First-principles data

- alpha-quartz SiO2, H interstitial complexed with N substituting for O (H_i–N_O), charge +1, spin 1/2, about C1 symmetry, nucleus: O with 2 Si at 1.61 to 1.62 Å, 3.26 Å from the atom with the most spin: HSE ¹⁷O A-tensor eigenvalue of smallest magnitude -1.16 MHz, ¹⁷O A-tensor eigenvalue of intermediate magnitude -1.19 MHz, largest-magnitude principal value of the ¹⁷O hyperfine tensor -4.61 MHz, core-polarization contribution to the ¹⁷O isotropic hyperfine coupling constant 0.70 MHz
- monoclinic HfO2 (P21/c), Ti on Hf's site, charge -1, spin 1/2, about C1 symmetry, nucleus: O with 3 Hf at 2.11 to 2.21 Å and 1 Ti at 2.19 Å, 2.19 Å from the atom with the most spin: HSE ¹⁷O A-tensor eigenvalue of smallest magnitude -2.40 MHz, ¹⁷O A-tensor eigenvalue of intermediate magnitude 3.12 MHz, largest-magnitude principal value of the ¹⁷O hyperfine tensor 4.02 MHz, core-polarization contribution to the ¹⁷O isotropic hyperfine coupling constant 0.35 MHz
- alpha-Al2O3, C substituting for O (CO), charge -1, spin 1/2, about C2 symmetry, nucleus: O with 4 Al at 1.80 to 2.09 Å, 2.64 Å from the atom with the most spin, mean of 2 alike: HSE ¹⁷O A-tensor eigenvalue of smallest magnitude -0.27 MHz, ¹⁷O A-tensor eigenvalue of intermediate magnitude -0.37 MHz, largest-magnitude principal value of the ¹⁷O hyperfine tensor -4.07 MHz, core-polarization contribution to the ¹⁷O isotropic hyperfine coupling constant 0.56 MHz